First-principles data

Calculations on YIn2Sc3O6 [C2/m] with DFT-PBEsol yield a heat of formation of -2.1 eV atom⁻¹.
With r2SCAN+D3(BJ), we obtain for Br1 H1 Te1 Zr1 [R3m] a heat of formation of -1.2 eV atom⁻¹.
Calculations on N1 Sn1 Ti2 [R-3m] with DFT-PBEsol yield a heat of formation of -1.2 eV atom⁻¹.
Calculations on As4 Cd1 Ge2 Mg1 [I-4] with DFT-PBEsol yield a heat of formation of -0.1 eV atom⁻¹.
With DFT (LDA), we obtain for In3AlSbP3 [Pm] (remark: doubtful: it includes the strain energy of another functional's geometry) a heat of formation of -0.2 eV atom⁻¹.
Calculations on As1 B1 Ba1 Ir2 [I4mm] with r2SCAN-L yield a heat of formation of -0.6 eV atom⁻¹.
Calculations on Cs4Na2Li2Te3Se [Fmm2] with DFT-PBEsol yield a heat of formation of -1.1 eV atom⁻¹.
With PET-OMAD-S (machine-learned potential), we obtain for C1 Ga1 Hf1 Ta1 [P-3m1] a heat of formation of -0.7 eV atom⁻¹.
With DFT-PBEsol, we obtain for As4 Cu2 Si1 Sn1 [I-42m] a heat of formation of 0.0 eV atom⁻¹.
With AM05, we obtain for Hg1 Pb2 Se4 Sn1 [R-3m] (remark: doubtful: it includes the strain energy of another functional's geometry) a heat of formation of -0.5 eV atom⁻¹.
With MACE-MPA-0 (machine-learned potential), we obtain for Al1 In5 Ni2 Ru4 [I4/mmm] a heat of formation of -0.1 eV atom⁻¹.
With MS0, we obtain for Li1 Mg1 O4 V1 [Cmcm] a heat of formation of -2.7 eV atom⁻¹.
Calculations on Mg2Si2PAs3 [C2] with AM05 (remark: doubtful: it includes the strain energy of another functional's geometry) yield a heat of formation of -0.3 eV atom⁻¹.
Calculations on Hf1 N4 Ti1 Zr2 [Pmmm] with DFT-PBEsol yield a heat of formation of -1.9 eV atom⁻¹.
With r2SCAN+D3(BJ), we obtain for Cd1 I4 V1 [C2/m] a heat of formation of -1.0 eV atom⁻¹.
With RPA@r2SCAN, we obtain for B4 Ta1 Zr1 [P6/mmm] a heat of formation of -0.9 eV atom⁻¹.
Calculations on W2MoRu [Fm-3m] with mBEEF yield a heat of formation of 0.2 eV atom⁻¹.
Calculations on Ag2 Ba1 S4 Si1 [I222] with DFT-r2SCAN yield a heat of formation of -1.1 eV atom⁻¹.
Calculations on Cs1 Rb1 Se1 [P4_2/mmc] with DFT-HSE06 yield a heat of formation of -1.2 eV atom⁻¹.
Calculations on Hf1 Mg2 Y3 [P4/mmm] with optB86b-vdW (remark: doubtful: it includes the strain energy of another functional's geometry) yield a heat of formation of 0.0 eV atom⁻¹.
With DFT-HSE06, we obtain for grossite calcium dialuminate a heat of formation of -3.2 eV atom⁻¹. Experimentally, CaAl4O7 (C2/c) has a formation enthalpy of -4023.8 kJ/mol (298 K).
Calculations on ordered Ba0.25Ca0.75Sn2 [R32] with rev-vdW-DF2 (remark: doubtful: it includes the strain energy of another functional's geometry) yield a heat of formation of -0.4 eV atom⁻¹.
With AM05, we obtain for Al1 Lu2 Pt1 [Amm2] (remark: doubtful: it includes the strain energy of another functional's geometry) a heat of formation of -0.8 eV atom⁻¹.
Calculations on B1 Ca1 Pt3 [P4mm] with SevenNet-l3i5 (machine-learned potential) yield a heat of formation of -0.7 eV atom⁻¹.